Task: estimate the HSE06 result for La₂LuScO₆ (P6̄m2).
Answer: calculated band gap 4.88 eV

Task: estimate the MACE-MPA-0 (machine-learned potential) result for SrAl2SnO6 (P4/mmm).
Answer: volume 10.9 Å³/atom

Task: estimate the LDA result for Cu₂ZnSnSe₄ (Aem2).
Answer: density of states within about 0.4 eV of the Fermi level 0.257 states/eV per atom and energy relative to the I-4 order 61.27 meV/atom

Q: What does rSCAN give for Li₇Mn₄IrO₁₂ (C2) (remark: doubtful: it includes the strain energy of another functional's geometry)?
A: The formation energy is -2.10 eV/atom.

Q: What does LDA give for hexagonal ZnSe?
A: The formation energy is -0.56 eV/atom.
Measurements on ZnSe (stilleite, F-43m) find a formation enthalpy of -0.848 eV/atom (298 K).

Task: estimate the CHGNet 0.3.0 (machine-learned potential) result for YAl₇N₈ (P3m1).
Answer: volume 11.5 Å³/atom

Task: estimate the LDA result for a two-dimensional (2D) nanosheet of CrSiTe₃.
Answer: ionization energy 5.19 eV

Task: estimate the PBE result for Co₃Ag₃Sn₂ (Pmm2) (-1% equibiaxial strain in (100)).
Answer: volume 16.3 Å³/atom

Q: What does PBE give for YNi₄P₂ (P4₂/mnm)?
A: The lattice constant a is 7.079 Å and the lattice constant c is 3.608 Å.

Q: What does PBEsol give for a two-dimensional (2D) nanosheet of Sn₂SSe (same cell size and shape as Ge₂SSe)?
A: The calculated band gap is 0.96 eV.

Task: estimate the optB88-vdW result for TiWO₅ (I4mm).
Answer: volume 17.6 Å³/atom

Task: estimate the TPSS result for Ti₂NbGe₆ (C222) (-2% equibiaxial strain in (010)).
Answer: density of states within about 0.2 eV of the Fermi level 0.330 states/eV per atom and mean in-plane stress, positive in tension -7.476 GPa

Q: What does PBEsol give for Hf₄Tl₃ (P6/mmm)?
A: The volume is 21.7 Å³/atom.

Q: What does PBEsol give for FeCo₂NiB₂ (Cm)?
A: The density is 8.287 g/cm³, the mean distance to the nearest neighbour is 2.102 Å, the lattice constant a is 6.928 Å, the lattice constant b is 4.173 Å, the lattice constant c is 4.938 Å and the β of the conventional cell is 134.5 °.

Q: What does RPBE+D3 give for a two-dimensional (2D) nanosheet of Sb₃GaSe₄Te₂ (under an in-plane biaxial strain of +1.5%)?
A: The calculated smallest direct gap is 0.477 eV.

Q: What does CHGNet 0.3.0 (machine-learned potential) give for Ge2STe (P4/mmm)?
A: The volume is 24.0 Å³/atom.